RPBE//rev-vdW-DF2 gives an adlayer of atomic C on Ir(100) (1.19 nm² cell) (remark: the surface itself rearranges) a mean formation energy per adsorbate (10.1 per nm², against CH4(g) and H2(g)) of 1.82 eV and a mean formation energy per adsorbate (15.1 per nm², against CH4(g) and H2(g)) of 2.24 eV.
rev-vdW-DF2 gives an adlayer of RuCp on Al/Ru-terminated RuAl(110) (lateral cell area: 1.77 nm²) (remark: not checked against measurements) a mean formation energy per adsorbate (3.9 per nm², against Ru(s), CH4(g) and H2(g)) of 5.29 eV.
r²SCAN+rVV10//rev-vdW-DF2 predicts that an adlayer of NiCp on Al-terminated NiAl(100) (1.49 nm² cell) (remark: not checked against measurements; a forced packing, past saturation) has a mean formation energy per adsorbate (5.4 per nm², against Ni(s), CH4(g) and H2(g)) of 5.81 eV.
r²SCAN+rVV10//rev-vdW-DF2 gives an adlayer of OH on Al-terminated D023-ZrAl3(110) (1.47 nm² cell) (remark: not checked against measurements; the surface itself rearranges; at best metastable in rev-vdW-DF2; lies above a mixture of thinner and denser layers in rev-vdW-DF2; may be far too high, as forms that rebuild the surface were set aside) a mean formation energy per adsorbate (18.4 per nm², against H2O(g) and H2(g)) of -1.39 eV.
optB88-vdW//rev-vdW-DF2 predicts that adsorbed layer of F atoms on Rh(100) (lateral cell area: 1.16 nm²) (remark: lies above a mixture of thinner and denser layers in rev-vdW-DF2) has a mean formation energy per adsorbate (16.3 per nm², against F2(g)) of -2.24 eV.